When the O atom (of those within 4 Å) whose 1s level changes most at interstitial H (charge -1) in low-density amorphous InGaZnO₄ (5.53 g/cm³) is calculated with LAK ΔSCF on r2SCAN geometries (remark: not checked against measurements; a learned potential made the glass; without the cell's charged background, about 0.2 eV higher per unit of positive charge; some sites include a lasting rearrangement of the glass; most sites probably have a lower form), the average O 1s binding energy shift of 32 sites with respect to the O average in the defect-free film is -0.43 eV, the XPS binding-energy shift of O 1s from the oxygen average in the defect-free film (lowest value among 32 sites) is -1.12 eV and the highest of 32 site-resolved oxygen 1s binding-energy shifts, with the oxygen mean in the defect-free film taken as zero is 0.17 eV.
When the O atom (of those within 4 Å) whose 1s level changes most at an O vacancy holding one H (charge -1; with two electrons trapped on metals) in amorphous In-Zn oxide (In:Zn = 1:1) is calculated with r2SCAN ΔSCF (remark: not checked against measurements; a learned potential made the glass; without the cell's charged background, about 0.2 eV higher per unit of positive charge; most sites may ionize in a larger cell; some sites aren't minima in HSE06; most sites are probably less stable than at charge +1), the average O 1s binding energy shift of 18 sites with respect to the O average in the defect-free film is -0.34 eV, the XPS binding-energy shift of O 1s from the oxygen average in the defect-free film (lowest value among 18 sites) is -1.43 eV, the highest of 18 site-resolved oxygen 1s binding-energy shifts, with the oxygen mean in the defect-free film taken as zero is 0.31 eV, the O 1s XPS binding energy shift from the oxygen average of the defect-free film, mean of the 8 sites coordinated to 2 In and 2 Zn is -0.33 eV, the O 1s XPS binding energy shift from the oxygen average of the defect-free film, mean of the 3 sites coordinated to 3 In and 1 Zn is -0.07 eV and the O 1s XPS binding energy shift from the oxygen average of the defect-free film, mean of the 4 sites coordinated to 1 In and 3 Zn is -0.51 eV.
We ran PBEsol ΔSCF on HSE06 geometries on an O atom (bonded to 1 H at 0.99 Å and 2 Al at 1.82 to 1.83 Å; bonded to the added H; 4.6 Å into the amorphous Al2O3 from the interface) at an O vacancy with added 2 H (charge +2; 3.0 Å into the amorphous Al2O3 from the interface) in a stack of amorphous Al₂O₃ on an amorphous SiO₂ substrate (remark: atoms' shifts narrowly missed their lab check; one small model of the interface) and found that its core-level shift (CLS) of O 1s from its mean binding energy inside the pristine (defect-free) amorphous Al₂O₃ is 3.18 eV, its initial-state (IS) core-level shift ΔE_IS of O 1s, with the mean binding energy inside the defect-free amorphous Al₂O₃ taken as zero is 2.78 eV and its O 1s binding energy shift arising from final-state effects, relative to the average line inside the amorphous Al₂O₃ in the absence of the defect is 0.40 eV.
We ran r2SCAN ΔSCF on HSE06 geometries on an O atom (bonded to 1 Si at 1.59 Å and 1 Hf at 2.08 Å with an angle of 131°; 2.5 Å from the defect's centre; 0.5 Å into the amorphous SiO2 from the interface) at interstitial H (charge -1; 0.4 Å into the amorphous SiO2 from the interface) in a stack of amorphous HfO₂ on an amorphous SiO₂ substrate (remark: atoms' shifts narrowly missed their lab check; one small model of the interface; includes a wider rearrangement of the stack; includes this model's interface dipole) and found that its core-level shift (CLS) of O 1s from its mean binding energy inside the pristine (defect-free) amorphous HfO₂ is 0.01 eV.